DFT results

Compound; Space group; Case; Method; Result
Ni2AuIn; P4/mmm, tetragonal; -; r2SCAN; "average DOS within approximately ±0.2 eV of the Fermi level 0.300 states/eV per atom; mean carrier speed at the Fermi energy 4.108 10⁵ m/s"
Mg2Ge2Se3Te3; Cm, monoclinic; -1% (001) biaxial strain; LDA; average DOS within approximately ±0.2 eV of the Fermi level 0.166 states/eV per atom
YHf4Co5; P4/mmm, tetragonal; -; MVS; average DOS within approximately ±0.2 eV of the Fermi level 0.883 states/eV per atom
Ti6Bi2O; C2/m, monoclinic; -; r2SCAN; average DOS within approximately ±0.2 eV of the Fermi level 0.844 states/eV per atom